As measured, AlAs (F-43m) has a thermal conductivity of 0.91 W/(cm K). When zinc-blende aluminium arsenide is calculated with PET-OMat-S+D3(BJ) (machine-learned potential), the Tr(κL)/3 at 300 K is 76.18 W/m-K and the average κL at 300 K (isotopically pure) is 76.18 W/m-K.